Crystal & Symmetry & System & Functional & Remark & Result \\
\hline
single Si antisite atom on the Mo sublattice, 2.4 Å beneath the Si-terminated (110) surface of Mo3Si & - & - & RPBE on rescaled rev-vdW-DF2 geometries & the same calculation in rev-vdW-DF2 missed its lab check on pure metals & ΔE_sub (Si from Si(s), Mo to Mo(s)) 0.92 eV; solute segregation energy (zero at the corresponding site 4.1 Å deep, negative where this site is more stable) -0.10 eV \\
β-Si3N4(0001) with 6.0 OH and 6.0 NH per nm² & - & ordered monolayer of the silanetriol C11H26O3Si (O-H* + R-Si(OH)3 → O-Si(OH)2R* + H2O, R = undecyl), 4 molecules per nm², 2 per cell & r²SCAN+rVV10 on rev-vdW-DF2 geometries & this kind of calculation missed its lab check; such changes were mostly too negative; the silanes aren't cross-linked & vacuum level shift ΔE_vac on coating, excluding band bending -1.64 eV \\
hydroxylated monoclinic HfO2(-111), with 2.3 terminal OH and 2.3 bridging OH per nm² & - & Al atom (bonded to 3 C, and to 2 O of the surface) of intact adsorbed AlMe3, coverage 0.76 per nm² & r²SCAN+rVV10 & - & Al-C bond length (min) 2.00 Å; d_max(Al–C) 2.19 Å; shortest adsorbate–surface Al–O distance 1.89 Å; longest Al–O bond length to the surface 1.94 Å; vertical offset Δz from the highest non-H atom of the pre-adsorption surface 0.6 Å \\
Pca2_1 HfO2 (100) slab in vacuum (6 cation layers) & - & polar axis c, 1×2 cell, bare, doped with 1 Ti for Hf per 51 Å² cell, dopants in the middle layers & r²SCAN on r²SCAN+rVV10 geometries & not checked against measurements; the doped film is only metastable & dissolution energy of rutile TiO2 with displaced host cations forming monoclinic HfO2 0.071 eV per Ti; absolute change in vacuum-level offset upon doping 0.10 eV \\
O-deficient site (V_O) with added N close to the a-Al2O3/a-In3GaZn2O8 interface & - & at a depth of 0.4 Å in amorphous Al2O3 from interface 2 & r2SCAN & one site in one model; a metastable level in HSE06; the same calculation in HSE06 missed its lab check & (0/-1) charge transition level above the VBM of amorphous In3GaZn2O8 0.57 eV \\
beta-gallia & C2/m & Ti substitutional on Ga (Ti_Ga), net charge +1, at the Ga lattice position having 6 O atoms 1.94 to 2.08 Å away & r2SCAN & - & average partial charge from Bader analysis of 3 oxygen atoms 1.9 Å away from the defect center -1.24 e; net Bader charge of one oxygen atom located 2.0 Å from the centre of the defect -1.30 e; average partial charge from Bader analysis of 2 oxygen atoms 2.1 Å away from the defect center -1.31 e; average partial charge from Bader analysis of 2 gallium atoms 3.1 Å away from the defect center 2.00 e; average partial charge from Bader analysis of 2 gallium atoms 3.2 Å away from the defect center 2.00 e; average partial charge from Bader analysis of 3 gallium atoms 3.3 Å away from the defect center 1.92 e \\
amorphous InGaZnO4 (a-InGaZnO4) & - & Zn atom (bonded to 4 O; 3.81 Å from the defect) at an O vacancy holding one H (charge +1; as H on metal; the missing O was bonded to 1 In and 3 Ga; nearest metals Ga at 2.0 Å, Ga at 2.3 Å, Ga at 2.4 Å, In at 2.5 Å and Ga at 3.7 Å) & r2SCAN & such values missed their lab check; a learned potential made the glass & QCC C_Q for Zn-67 -21.7 MHz; asymmetry parameter η of the electric field gradient tensor 0.69 \\
hafnium disilicide & Cmcm & off-center Cl on the Hf site & r2SCAN & - & relaxation volume in a 216-site supercell 11.1 Å³; nearest defect atom–Si distance 2.43 Å; off-centre displacement of the Cl defect atom from its site 0.82 Å; Bader charge on the Cl point-defect atom -0.86 e \\
gaseous Zr(NEtMe)3 & - & name: tris(ethylmethylamido)zirconium & ωB97M-V//ωB97X-D3(BJ) & more diffuse functions might bind the anion more & Zr 4d weight in the excess-electron MO of the relaxed anion 55 %; Zr 5s weight in the excess-electron MO of the relaxed anion 34 %; residual weight of the relaxed anion's extra-electron orbital after projecting out the occupied free-atom shells 6 %; root-mean-square radius of the excess electron's orbital at the optimized anion geometry 2.6 Å \\
amorphous Si2N2O surface model with NH2, OH and NH groups at respective areal densities of 1.7, 3.4 and 3.4 nm⁻² & - & full inhibitor layer of (dimethylamino)trimethylsilane (bound by SiMe3(NMe2) + H* → SiC3H9* + C2H7N), 1.18 nm² slab cell, inhibitor loading 2.5 molecules/nm² & rev-vdW-DF2//r²SCAN+rVV10 & r2SCAN+rVV10 missed its lab check on layers' densities and losses; one patch of a glass that a learned potential made; the slab has a lower form & reaction energy per molecule, averaged over the layer -0.66 eV; reaction energy of putting back the most weakly held molecule -0.40 eV \\
substitutional B on one Si site 0.4 Å below the Si-terminated ZrSi2(021) surface & - & axes c < a < b, B relaxes off the site & BEEF-vdW on rescaled rev-vdW-DF2 geometries & the same calculation in rev-vdW-DF2 missed its lab check on pure metals & ΔE_sub (B from BH3(g) − 3/2 H2(g), Si to Si(s)) 0.34 eV; solute segregation energy (zero at the corresponding site 5.3 Å deep, negative where this site is more stable) -0.62 eV \\
4H-SiC (space group P6₃mc) in which Sn replaces 6.25% of the C atoms (3.0×10²¹ cm⁻³) & - & periodic supercell, dopant charge state q = 0, h site next to 4 Si, undoped r2SCAN cell parameters, site point group 3m, SOC not included & TASK on r²SCAN geometries & not checked against measurements; another form is close in energy, and other methods may prefer it; the doped cell is a semimetal & host-core-aligned shift of the valence band maximum (VBM) with doping -0.343 eV; unfolded weight at the valence band edge E_v 69 %; Sn contribution to the valence band maximum 0.5 % \\
amorphous In-Zn oxide (In:Zn = 1:3) & - & O atom (bonded to 4 Zn; 2.98 Å from the defect) at an O vacancy holding two H (charge +2; as one H on metal and a hydroxyl; the missing O was bonded to 2 In and 2 Zn; nearest metals Zn at 1.8 Å, Zn at 2.3 Å, In at 2.5 Å, In at 2.6 Å and Zn at 2.8 Å) & r2SCAN & such values missed their lab check; a learned potential made the glass & NQCC C_Q for ¹⁷O 2.35 MHz; asymmetry parameter η of the electric field gradient tensor 0.70 \\
gaseous Mo(PMe3)2 & - & name: bis(trimethylphosphine)molybdenum & PBE0-D3(BJ)//ωB97X-D3(BJ) & - & E_el(S = 1) − E_el(S = 2) 0.20 eV \\
SiCl adsorbate on W(110) & - & - & RPBE//rev-vdW-DF2 & the same calculation in rev-vdW-DF2 missed its lab check; some starts fell apart, so it may be short-lived & formation energy referenced to gas-phase SiH4, HCl and H2 -2.18 eV \\
one Ir atom on free-standing monolayer 1H-WSe2 with one W vacancy & - & where it lands from above, in a periodic sheet of 80 atoms & r²SCAN+rVV10 & - & HOMO level, with the atom-side vacuum level as zero -4.83 eV; LUMO level, with the atom-side vacuum level as zero -4.43 eV \\